InAlPAs (space group R3m), (112̄0) facet, 6.1 Å film; WC; ionization potential: 5.27 eV
wurtzite gallium phosphide, (101̄0) facet, 6.7 Å film; PBE; ionization potential: 5.33 eV [measured: GaP (F-43m): ionisation energy = 6.05 eV]
rutile SnO2 (space group P42/mnm), (001) surface, 8.0 Å film; HSE06@PBE; ionization potential: 7.85 eV [measured: SnO2 (P42/mnm): ionisation energy = 7.9 eV (valence band maximum relative to vacuum)]
In4AlN2Sb3 (space group R3m), (11-20) surface, 4.1 Å film; r²SCAN+D3(BJ)-ATM; ionization potential: 5.21 eV
W₂MoS₆ (space group Cm), ultrathin sheet, 2 layers; PBE+D3(BJ) (remark: doubtful); ionization potential: 5.26 eV
GeSb2Te4 (space group R3m), sheet, 1 layer; vdW-DF-cx (remark: doubtful); ionization potential: 5.16 eV
NiAs-type magnesium telluride, (101̄0) facet, 11.0 Å film; LDA; ionization potential: 5.84 eV
CsCl-type CsI (space group Pm-3m), (110) surface, 12.7 Å film; PBE+D3(BJ); ionization potential: 4.93 eV [measured: CsI (Pm-3m): ionisation energy = 6.4 eV (photoemission threshold)]
zirconium molybdate (space group P3̄m1), ultrathin sheet, 1 layer; r²SCAN+rVV10; ionization potential: 9.19 eV
Cd3Se2Te (space group P3m1), (11-20) surface, 8.8 Å film; PBE; ionization potential: 5.52 eV
ordered Sn₀.₅Si₀.₅O₂ (space group P2₁), (001) facet, 9.4 Å film; PBEsol; ionization potential: 8.20 eV
Sc₂AlN₃, slab cut parallel to the (101̄0) plane, about 8 Å thick ({211} on the underlying cubic axes); RPBE; ionization potential: 3.76 eV